{"compound": "LuVO3", "space_group": "Pnma", "system": "(001) surface, 7.7 Å film", "method": "DFT-HSE06", "remark": "doubtful", "calculated energy band gap [eV]": 2.29}
{"compound": "MgPb7Se8", "space_group": "C2/m", "system": "Sb substituting for Se (site 4 of 4), 6.25% Sb", "method": "DFT-HSE06", "calculated largest gap near EF [eV]": 0.683, "calculated energy of the lowest unoccupied state relative to the highest occupied state [eV]": 0.000}